First-principles data

DFT (r2SCAN) run on pyrite-type SiN₂ finished: hole Fröhlich coupling constant = 1.0, Fröhlich coupling constant αe = 0.92
DFT (r2SCAN) run on scheelite-type HfGeO₄ finished: hole Fröhlich coupling constant = 4.7, Fröhlich coupling constant αe = 2.2